Simulation summary

r²SCAN+D3(BJ) predicts that monoclinic RuO4 (C2/c) (ε_biax = +1.5% in the (100) plane) (remark: doubtful) has a m_h* (harmonic average over directions) of 4.277 m_0.

DFT (LDA) predicts that cubic ordered Mg0.75Zn0.25O (Pm-3m) (remark: doubtful) has a m_h* (harmonic average over directions) of 0.902 m_0.

DFT-PBEsol predicts that HfZrO4 (P21) (-1.2% biaxial strain in the (001) plane) (remark: doubtful) has a m_h* (harmonic average over directions) of 2.977 m_0.

DFT (LDA) gives monoclinic ZrO2 (remark: doubtful) a m_h* (harmonic average over directions) of 3.053 m_0.

MS2 gives Sc2InGaO6 (P-3m1) a m_h* (harmonic average over directions) of 0.760 m_0.

DFT (LDA) gives GaAlNP (Cm) (-3% biaxial strain in the (010) plane) a m_h* (harmonic average over directions) of 0.297 m_0, an energy difference ΔE with respect to the unstrained lattice of 19.11 meV/atom and an average in-plane normal stress (+ tensile, − compressive) of -6.653 GPa.

DFT (LDA) predicts that ZnSc2O4 spinel has a m_h* (harmonic average over directions) of 0.939 m_0.

PBE+D3 predicts that rhombohedral Pb2HgGa2O6 (R-3m) (remark: doubtful) has a m_h* (harmonic average over directions) of 2.007 m_0.

DFT-PBE predicts that orthorhombic SnSi5 (Imm2) (at a pressure of 1.5 GPa) (remark: doubtful: the gap is so narrow that the bands may be inverted) has a m_h* (harmonic average over directions) of 0.197 m_0.

DFT-PBEsol gives monoclinic HfGe3O8 (P2) (remark: doubtful) a m_h* (harmonic average over directions) of 1.874 m_0.

DFT-PBEsol gives tetragonal ordered Rb0.5K0.5CdF3 (P4/mmm) (remark: doubtful) a m_h* (harmonic average over directions) of 0.956 m_0.

DFT-PBE gives KCdCl3 (Pm-3m) (remark: doubtful) a m_h* (harmonic average over directions) of 0.620 m_0.

DFT (LDA) gives rhombohedral Sc2LaAlO6 (R3) (at a pressure of 3 GPa) a m_h* (harmonic average over directions) of 1.959 m_0.

DFT (LDA) predicts that h-BN (P63/mmc) (-0.75% [1-100] uniaxial strain) (remark: doubtful) has a m_h* (harmonic average over directions) of 1.101 m_0.

DFT (LDA) gives hexagonal ordered W0.5Mo0.5SeTe (P-6m2) (ε_biax = -0.75% in the (0001) plane) a m_h* (harmonic average over directions) of 0.536 m_0.

DFT-PBEsol gives orthorhombic CaAl2HfO6 (Imm2) (+1.2% [100] uniaxial strain) a m_h* (harmonic average over directions) of 1.201 m_0, an energy difference ΔE with respect to the unstrained lattice of 1.136 meV/atom and an applied uniaxial stress (σ > 0 for tension) of 3.364 GPa.

rSCAN gives tetragonal ordered Zr0.5Ti0.5S2 (P-4m2) a m_h* (harmonic average over directions) of 0.344 m_0.

DFT-r2SCAN gives tetragonal LaAlO3 (I4/mcm) a m_h* (harmonic average over directions) of 1.450 m_0.

GLLB-SC gives monoclinic ordered Ge0.75Si0.25O2 (P2) a m_h* (harmonic average over directions) of 1.143 m_0.

DFT (LDA) predicts that orthorhombic Li4TiO4 (Cmcm) (+1% [001] uniaxial strain) (remark: doubtful) has a m_h* (harmonic average over directions) of 1.984 m_0.

AM05 predicts that trigonal ScBN2 (P3m1) has a m_h* (harmonic average over directions) of 0.963 m_0.

DFT-PBEsol gives MgCd4Se2Te3 (I-4m2) (+1.5% uniaxial strain along [110], other dimensions held) a m_h* (harmonic average over directions) of 0.198 m_0, an energy difference ΔE with respect to the unstrained lattice of 1.016 meV/atom and an applied uniaxial stress (σ > 0 for tension) of 0.862 GPa.

DFT-PBE predicts that trigonal LuF3 (P-3m1) (remark: doubtful) has a m_h* (harmonic average over directions) of 2.401 m_0.

DFT (LDA) predicts that defect chalcopyrite CdGa2Se4 (ε_biax = +1.5% in the (001) plane) has a m_h* (harmonic average over directions) of 0.256 m_0, an energy difference ΔE with respect to the unstrained lattice of 1.547 meV/atom and an average in-plane normal stress (+ tensile, − compressive) of 0.657 GPa.

DFT-PBE predicts that In2Ga3P4As (Imm2) (-1.6% biaxial strain in the (010) plane) has a m_h* (harmonic average over directions) of 0.141 m_0, an energy difference ΔE with respect to the unstrained lattice of 5.617 meV/atom and an average in-plane normal stress (+ tensile, − compressive) of -2.342 GPa.

DFT-PBEsol gives Ga2CS (R3m) a m_h* (harmonic average over directions) of 0.277 m_0.

DFT-r2SCAN predicts that monoclinic BaTi2O5 (C2) (ε_biax = -1.2% in the (100) plane) has a m_h* (harmonic average over directions) of 2.580 m_0.

WC gives a two-dimensional (2D) nanosheet of ZrSSe (both in-plane lattice constants changed by +3%) a m_h* (harmonic average over directions) of 0.209 m_0, an energy difference ΔE with respect to the unstrained lattice of 17.97 meV/atom and an avg. in-plane σ_2D (tension > 0) of 2.322 N/m.

DFT-PBEsol gives monoclinic Pb5ZnS5Se (P2) (remark: doubtful) a m_h* (harmonic average over directions) of 0.426 m_0.

mBJ gives cubic MgIr2O4 (Fd-3m) (+3% equibiaxial strain in (001), other strain components zero) (remark: doubtful) a m_h* (harmonic average over directions) of 6.438 m_0.

DFT-PBE predicts that orthorhombic ordered In0.5Al0.5P0.5As0.5 (Pmm2) (+2% [100] uniaxial strain) has a m_h* (harmonic average over directions) of 0.187 m_0.

DFT-r2SCAN predicts that monoclinic Li2AsPS6 (Cm) (+3% equibiaxial strain in (100), other strain components zero) (remark: doubtful) has a m_h* (harmonic average over directions) of 1.096 m_0.